Calculated properties

Compound  Space group  System  Functional  Result
HfZn2Ge  P4/mmm  -  DFT (PBE)  DOS near EF (about ±0.2 eV) 0.389 states/eV per atom; mean Fermi velocity ⟨vF⟩ 6.869 10⁵ m/s
B2 InRh  -  -  DFT (PBEsol)  DOS near EF (about ±0.2 eV) 0.552 states/eV per atom; mean Fermi velocity ⟨vF⟩ 3.834 10⁵ m/s
Li2IrOsO6  R3  -  DFT (PBEsol)  DOS near EF (about ±0.2 eV) 0.438 states/eV per atom
Sn2NbMn  P21, #4  -  DFT (PBEsol)  DOS near EF (about ±0.2 eV) 0.697 states/eV per atom; spin polarization around the Fermi energy -3.01 %; maximum local spin moment 2.979 Bohr magnetons
Ni3Co3Cu2  P-4m2, #115  -  MS2  DOS near EF (about ±0.2 eV) 0.692 states/eV per atom; spin polarization around the Fermi energy -53.60 %; maximum local spin moment 1.895 Bohr magnetons
MnCoPd3Pt3  Pmm2  +6.75% shear strain between [010] and [100]  DFT (PBE)  DOS near EF (about ±0.2 eV) 1.107 states/eV per atom; spin polarization around the Fermi energy -31.36 %; maximum local spin moment 3.857 Bohr magnetons; strain energy 22.85 meV atom⁻¹; shearing stress (τ) 7.302 GPa
ordered Hf0.5Zr0.25Ti0.25N  Cmmm, #65  strained +3.6% in shear between [001] and [010]  DFT (PBEsol)  DOS near EF (about ±0.2 eV) 0.355 states/eV per atom; strain energy 5.951 meV atom⁻¹; shearing stress (τ) 4.943 GPa
NiLa2SiS6  P4/mmm, #123  -  DFT (PBEsol)  DOS near EF (about ±0.2 eV) 0.322 states/eV per atom
Hg3B2Ge3C2  P-6m2, #187  lattice fixed to that of Zn3B2Ge3C2  DFT (PBEsol)  DOS near EF (about ±0.2 eV) 0.234 states/eV per atom
WMo3C4  Imm2  +3% shear strain between [001] and [010]  DFT (PBEsol)  DOS near EF (about ±0.2 eV) 0.197 states/eV per atom; strain energy 8.170 meV atom⁻¹; shearing stress (τ) 8.540 GPa
MoTaNbC3  I4mm  -  DFT (PBE)  DOS near EF (about ±0.2 eV) 0.376 states/eV per atom
CuCoTi2  P4/mmm, #123  strained +6.75% in shear between [100] and [001]  WC  DOS near EF (about ±0.2 eV) 1.247 states/eV per atom; spin polarization around the Fermi energy -1.11 %